compound, system, method, remark, adsorbate binding energy (negative = attractive) [eV], adsorption energy difference from the bare surface (positive if weaker) [eV]
Ru(EtCp)2 adsorbed on Ru(10-15) precovered with 5.9 CO per nm², 1.69 nm² cell, rev-vdW-DF2, "this method missed its lab check on clean surfaces; an adsorbate's ring lies on the surface, and has nearly left its metal", -2.91, 0.16